Simulation summary

r2SCAN+D3(BJ)-ATM gives the (11-20) surface of Ti3InS6 (R-3) (5.8 Å film) a surface energy σ of 0.51 J/m².
r2SCAN+D3(BJ) predicts that Cd incorporated on the Ti sublattice ($\mathrm{Cd_{Ti}}$) in geikielite (MgTiO$_3$) (R$\bar{3}$, No. 148) (Cd doping level: 25%) has a calculated maximum gap around the Fermi energy of 2.720 eV and a calculated HOMO-LUMO energy gap ΔE$_{HL}$ of 0.651 eV. As measured, undoped MgTiO3 (R-3) has a band gap of 3.7 eV (298 K).
DFT (r2SCAN) gives the Pd$_5$Se(010) surface (C2/m, No. 12) (film 4.3 angstroms in thickness) an average nearest-neighbor distance of 2.505 Å, a film thickness measured between the outermost atomic centers of 2.340 Å and a shortest interatomic distance of 2.460 Å.
HSEsol gives a (010) film of LaCo$_2$Zn$_5$ (approximately 7 Å thick, indexed in the ordered unit cell, with Cd on the outermost Zn sites) a calculated bandgap energy of 0.00 eV.
HSE12 gives the neutral Zn vacancy ($\mathrm{V_{Zn}}$) (7-fold site) in Ba$_2$Zn$_6$Sn$_3$ (P31m, No. 157) (33-atom host supercell) (remark: doubtful: the average over energy may be far from the value at the Fermi level itself, and can even change the other way) an average DOS within approximately ±0.4 eV of the Fermi level of 0.227 states/eV per atom.
HSEsol gives Ge incorporated on the Co sublattice ($\mathrm{Ge_{Co}}$) in VCo$_3$ (Pm$\bar{3}$m, No. 221) (on 1 of 24 sublattice sites) an average DOS within approximately ±0.4 eV of the Fermi level of 0.361 states/eV per atom.
DFT (PBEsol) gives Fe incorporated on the Ir sublattice ($\mathrm{Fe_{Ir}}$) (5-fold site) in Ir$_5$Ge$_7$ (I4mm, No. 107) (on 1 of 15 sublattice sites) an energy of substitution of 0.50 eV.
DFT (r2SCAN) gives LaAuO3 (P21/m) a hole eff. mass (directional harmonic avg.) of 1.893 m_e.